Calculated properties

Nb₃Os₂CuSn₃(010) surface in Imm2, #44 by DFT-r2SCAN → surface energy 1.9 J/m²
CuAu-type PdCd by DFT-PBE → energy of formation -0.4 eV per atom
LaYO2Br2 in P4mm by DD-r2SCANH with spin-orbit coupling → calculated band gap 6.4 eV
AcInGe in P3m1 by DFT-r2SCAN → net moment 0.0 μB per atom
(Ba, O) defect pair in the Ga₂₀In₁₆N₃₆ layer (d = 20 nm) by HSE06 configuration-coordinate curves, with band edges from PBE+U shifted to HSE06 → barrier to electron capture 0.231 eV
NiHf₂Te₂ in R3m, #160 by r2SCAN+rVV10 → largest atomic moment 0.15 μB, magnetisation 0.08 T, size of the spin polarisation at Fermi level 34 %, lead of parallel spins over the best other order 42.4 meV per magnetic atom
Ta₃N₄H in P3̄m1, #164, treated as non-magnetic by r2SCAN+rVV10 → energy of formation -0.9 eV per atom
three-coordinate oxygen vacancy neighboring two scandium impurities in a 4 nm HfO₂ film with a 4.2 nm SiO₂ underlayer by r2SCAN (Freysoldt) → binding energy 1.63 eV, memory window 2.71 V, log10 of the retention time in s 9.73, log10 of the erase time in s -2.68